Within PBEsol, the cubic FeAgCs2Cl6(110) surface (slab thickness = 7.1 Å) (remark: not the ground state) is found to have an EA of 5.5 eV. Within PBEsol, a neutral vacant Mg site (site 2 of 2) in tetragonal AlAg12Mg3 (P4/mmm, #123) (32-atom supercell) is found to have a density of states N(E) averaged over approximately E_F ± 0.4 eV of 0.289 states/eV per atom. Within BLYP, tetragonal Cr4ZnCuS8 (I-4m2, #119) is found to have a density of states N(E) averaged over approximately E_F ± 0.4 eV of 0.313 states/eV per atom, a DOS spin polarization near E_F of 87.17 % and a maximum spin magnetic moment on a single atom of 2.834 μ_B. Experiment gives Ga0.8Al0.2Sb (alloy, F-43m) a band gap of 0.94 eV (300 K, cast ingot, p-type 8.6e17 to 2.8e18 cm-3, optical). the tetragonal ordered Ga0.8Al0.2Sb(100) surface (I-4, #82) (slab thickness = 19.4 Å) was studied in HSE06, where its calculated smallest direct gap equals 1.276 eV. monoclinic Co2Ge3 (C2/c, #15) was studied in PBEsol, where its lowest zone-centre optic mode frequency (negative when imaginary) equals 76.69 1/cm. Within HLE17, AlSiS3 (P-31m) is found to have a m_e* of 0.35 m_e. A neutral Sn-on-Ag antisite in hexagonal SnAg3 (P63/mmc, #194) (supercell of 24 atoms, under tin-rich conditions) was studied in HSE06 (remark: doubtful: it includes the strain energy of another functional's geometry), where its E_f equals 0.7 eV. Within r2SCAN, Mg2YPd5 (I4/mmm) is found to have a density of states N(E) averaged over approximately E_F ± 0.4 eV of 0.314 states/eV per atom. VGeSb (P4/nmm) was studied in HSEsol, where its calculated band-gap energy equals 0.0 eV. Within HSE06, a neutral Pd-on-Au antisite in triclinic Sn2AuPdLa (P-1, #2) (30-atom supercell) is found to have a density of states N(E) averaged over approximately E_F ± 0.4 eV of 0.368 states/eV per atom. Within PET-OMat-S (machine-learned potential), tetragonal NiCoScGe2 (I-4m2, #119) is found to have an average volume per atom of 15 Å^3/atom. A neutral vacant O site (site 3 of 6) in monoclinic ScYLa2O6 (Pm, #6) (30-atom supercell) was studied in LAK, where its calculated maximum bandgap in the neighbourhood of the Fermi energy equals 2.820 eV and its calculated energy separation between the highest filled and lowest empty states equals 1.238 eV. Within SevenNet-l3i5 (machine-learned potential), neutral interstitial Y in tetragonal YBaB12 (P4/mmm, #123) (28-atom host supercell, chemical potentials taken from the elemental phases) is found to have an E_f of 4.0 eV. Within PBEsol, a neutral vacant Ta site (8-fold site) in tetragonal Ru2WTa3 (P4/mmm, #123) (24-atom supercell) is found to have a density of states N(E) averaged over approximately E_F ± 0.4 eV of 0.492 states/eV per atom. Within MACE-MPA-0 (machine-learned potential), La2Fe4AsPN2 (Amm2) is found to have a ΔE_f of -0.8 eV per atom. Within SevenNet-0 (machine-learned potential), tetragonal Al3CoPtRu (P4mm, #99) is found to have an average volume per atom of 13 Å^3/atom. Neutral interstitial Pb in rhombohedral PbBrI (R-3m, #166) (24-atom supercell) was studied in evGW@r2SCAN, where its calculated energy separation between the highest filled and lowest empty states equals 1.760 eV. Within PBEsol, a slab model of the (110) surface of InPd2Hf (with a thickness of about 10 Å) is found to have a work function of 4.3 eV. Within HISS, tetragonal Ga3Rh2Ru (P4/mmm, #123) is found to have a density of states N(E) averaged over approximately E_F ± 0.2 eV of 0.169 states/eV per atom. Pd3PtAu2Zn2 (I4mm) was studied in r2SCAN, where its density of states N(E) averaged over approximately E_F ± 0.4 eV equals 0.284 states/eV per atom and its energy of mixing ΔE_mix (reference states: Pd2AuZn and Pt2AuZn, both in space group P4/mmm) equals -3.925 meV/atom. hexagonal PtV3Zr2 (P63/mmc, #194) was studied in r2SCAN+SOC, where its density of states N(E) averaged over approximately E_F ± 0.4 eV equals 0.913 states/eV per atom. Within rev-vdW-DF2, monoclinic MoVO5 (Cm, #8) is found to have a density of states N(E) averaged over approximately E_F ± 0.4 eV of 0.257 states/eV per atom. the tetragonal RuW8(110) surface (I4/mmm, #139) (slab thickness = 13.3 Å) was studied in LDA, where its work function equals 5.3 eV. tetragonal AuMoTi2 (P4/mmm, #123) was studied in MACE-MPA-0 (machine-learned potential), where its ΔE_f equals -0.4 eV per atom.